DFT results

According to DFT-LDA, Al₂B₄As₃P₃ in Cm (remark: doubtful: it includes the strain energy of another functional's geometry) has a formation energy of -0.1 eV/atom.
According to r2SCAN+SOC, Au3VS3Se in R3m has a formation energy of -0.3 eV/atom.
At the DFT-LDA level, LaPtBN in P4/nmm shows a formation energy of -1.3 eV/atom.
At the r²SCAN level, ordered IrSi₀.₅Ge₁.₅ in Pm shows a formation energy of -0.3 eV/atom.